DFT-r2SCAN run on Σ83 (119)[1-10] symmetric tilt grain boundary in diamond-cubic Ge (remark: not checked against measurements) finished: perfect-crystal cleavage energy for the planes of the boundary = 2.89 J/m2
RPBE//rev-vdW-DF2 run on dissociation of adsorbed cyclo[CH(SiI3)CHCHCHCH] into adsorbed Cp and adsorbed SiI3 on Ru/Si-terminated CsCl-type RuSi(110) (remark: not checked against measurements) finished: reaction energy with each species adsorbed separately = -0.90 eV
DFT-HSE06 run on 4H-SiC (P63mc), Nb_Si defect, on the quasi-cubic site of Si, net spin 0 μB at charge +1 and 1 μB at charge 0 finished: (+1/0) thermodynamic transition level above the valence band edge = 2.10 eV, donor ionization energy (+1/0) = 1.04 eV
HSE06 on r2SCAN+rVV10 geometries run on a free-standing (111) film of 3 cation layers cut from polar orthorhombic (Pca21) ZrO2, polar axis c, with 4 × (O replaced by 2 F) on each face per 46 Å² cell (remark: not checked against measurements; includes the effect of the field from its faces' net charge; it may have no barrier to the lower form; only metastable) finished: surface excess energy per unit area, averaged over the top and bottom surfaces and referenced to the crystal and free HF and H2O at 0 K = -0.901 J/m2, energy above the monoclinic bulk (space group P21/c), with HF and H2O referenced to the free molecules at 0 K = -366.4 meV per cation, total-energy change per oxygen atom of the bare film replaced by 2 F, with uptake of HF and release of H2O (exothermic if negative) = -1.494 eV